{"compound": "transition state of the gas-phase protolysis Ru(CH3)Cp(CO)2 + HCOOH → Ru(HCOO)(CH3)(CO)2 + CpH", "system": "reaction path with spin multiplicity 1", "method": "ωB97X-V", "Ru-C distance (breaking bond) [Å]": 2.48, "Ru-C Mayer bond order (breaking bond)": 0.55, "H-O distance (breaking bond) [Å]": 1.11, "H-O Mayer bond order (breaking bond)": 0.58, "Ru-O distance (forming bond) [Å]": 2.21, "Ru-O Mayer bond order (forming bond)": 0.56}